DFT results

Neutral Pb on the S site (Pb_S) (site 2 of 3) in orthorhombic Pb3S4Sn (Pmm2) (32-atom cell, from the pure elements) was studied in DFT-PBEsol (remark: doubtful), where its E_f equals 2.56 eV. Within DFT-PBEsol, the neutral B vacancy (V_B) in monoclinic B2Ir7Y3 (C2/m) (36-atom cell) is found to have a density of states N(E) averaged over approximately EF ± 0.4 eV of 0.767 states/eV per atom. rhombohedral GeSi5 (R32) was studied in SevenNet-l3i5 (machine-learned potential), where its cell volume per atom equals 21.0 A^3/atom. The (110) surface of MgPtPdGe (F-43m) (8.8 Å film) was studied in hybrid DFT (HSE06) (remark: doubtful: it includes the strain energy of another functional's geometry), where its specific surface energy equals 0.79 J m-2. A (101)-oriented surface of tetragonal CuAlSe2 (copper aluminum diselenide) (P4_2/m) (4.2 Å film) was studied in GW (G0W0@PBEsol), where its computed lowest direct band-gap energy E_dir equals 3.907 eV. In experiments on bulk CuAlSe2 (chalcopyrite, I-42d), the band gap is 2.67 eV. rhombohedral Mo2Ta5 (R-3m) was studied in hybrid DFT (HSE06), where its K0 equals 221 GPa. A neutral Ti-on-Mo antisite (site 2 of 2) in TiMo3Te8 (Cm) (24-atom cell) was studied in DFT (r2SCAN), where its density of states N(E) averaged over approximately EF ± 0.4 eV equals 0.433 states/eV per atom. Within rVV10, neutral Te on the In site (Te_In) (site 4 of 4) in triclinic Ga4In4Se7Te (P1) (32-atom cell, from the pure elements) is found to have an E_f of 2.11 eV. trigonal BaFeH8Mg2 (P-3m1) was studied in DFT (r2SCAN), where its formation enthalpy equals -0.44 eV per atom. monoclinic Sc3SiTe5Y2 (C2/m) was studied in rev-vdW-DF2 (remark: doubtful: it includes the strain energy of another functional's geometry), where its energy of mixing ΔE_mix (reference states: Sc5SiTe5 and Y5SiTe5, both in space group C2/m) equals 25.92 meV per atom. Within SevenNet-0 (machine-learned potential), the neutral N vacancy (V_N) (site 1 of 2) in monoclinic Al5AsN4 (Cm) (30-atom cell, from the pure elements) is found to have an E_f of 4.18 eV. Within AM05, Sc substituting for Ti in TiTaCr4 (F-43m) (1 in 4) (remark: doubtful: it includes the strain energy of another functional's geometry) is found to have an energy of substitution of 0.70 eV.